Calculated properties

crystal	space group	system	functional	result
YPt4Ag	F-43m	-	N12-SX	theoretical VBM–CBM gap 0.00 eV
BaCaCdS3	Cmcm	-	HSE06	theoretical lowest direct bandgap 3.386 eV
Ba4Sr2Te5S	Cm	-	PBEsol	directionally averaged hole effective mass (harmonic mean) 0.395 mₑ; isotropic shear modulus μ (Hill approximation) 19.82 GPa; Hill-averaged Young's modulus 49.97 GPa; Γ-point frequency of the computational cell's topmost phonon branch 169.8 cm^-1; energy of mixing ΔE_mix (reference states: Ba2SrS3 and Ba2SrTe3, both in space group P-3m1) 23.32 meV/atom; ν_VRH 0.260
Pb2Ti3O8	C2/m	+1% biaxial strain in the (010) plane	SCAN0	theoretical VBM–CBM gap 3.98 eV